* InGaZnO4 (amorphous), O atom (bonded to 2 In and 1 Zn at 1.92 to 2.07 Å), quenched structure 8, no defects: HSE06 on r2SCAN geometries (remark: such values missed their lab check; a learned potential made the glass) ¹⁷O quadrupolar coupling constant C_Q 5.34 MHz